DFT results

- cubic ordered Sc$_{0.75}$Al$_{0.25}$N in Pm-3m, cubic: PBE0 calculated smallest direct gap 2.126 eV
- cubic LiBC$_{4}$P$_{4}$ in P-43m, cubic: HSE06 calculated band gap 4.06 eV